Calculated properties

PBEsol run on Ta3Ru4Zn in R-3m finished: formation energy per atom = -0.4 eV atom⁻¹
r2SCAN run on MgHg4Zn3Te8 in P3m1 finished: formation energy per atom = -0.4 eV atom⁻¹
HSE06 run on BaAg2PbSi in I4mm (remark: doubtful: it includes the strain energy of another functional's geometry) finished: formation energy per atom = -0.2 eV atom⁻¹
PET-OMat-S (machine-learned potential) run on orthorhombic Mn2FeSn3 in Cmmm, #65 finished: formation energy per atom = 0.0 eV atom⁻¹
PBEsol run on tetragonal W8Pt in I4/mmm, #139 finished: formation energy per atom = 0.1 eV atom⁻¹
WC run on monoclinic CuGaOS in P21/c, #14 (remark: doubtful: it includes the strain energy of another functional's geometry) finished: formation energy per atom = -1.0 eV atom⁻¹
rev-vdW-DF2 run on orthorhombic Zn2CrS4 in Aem2, #39 finished: formation energy per atom = -0.5 eV atom⁻¹
r2SCAN+D3(BJ) run on rhombohedral Sc3SbSTe5 in R3m, #160 finished: formation energy per atom = -1.2 eV atom⁻¹
rev-vdW-DF2 run on monoclinic HfSeS4 in P2/m, #10 finished: formation energy per atom = -0.8 eV atom⁻¹
PET-OMat-S (machine-learned potential) run on Co4Pd3Fe2 in C2/m finished: formation energy per atom = 0.0 eV atom⁻¹
SevenNet-l3i5 (machine-learned potential) run on cubic Mo4Cr3WMn4Al4 in P-43m, #215 finished: formation energy per atom = -0.1 eV atom⁻¹
HSE06 run on USnO4 in I41/amd (remark: doubtful: it includes the strain energy of another functional's geometry) finished: formation energy per atom = -2.3 eV atom⁻¹
HSE06 run on tetragonal ordered Ta0.75Nb0.25Ru in I4/mmm, #139 (remark: doubtful: it includes the strain energy of another functional's geometry) finished: formation energy per atom = -0.5 eV atom⁻¹
SCAN run on hexagonal Zr6ZnBi2 in P-62m, #189 (remark: doubtful: it includes the strain energy of another functional's geometry) finished: formation energy per atom = -0.5 eV atom⁻¹
MACE-MPA-0 (machine-learned potential) run on cubic Mn3FeZn12 in Im-3m, #229 finished: formation energy per atom = 0.0 eV atom⁻¹
SOGGA run on rhombohedral Hg4Be3Se2Te5 in R3m, #160 finished: formation energy per atom = -0.1 eV atom⁻¹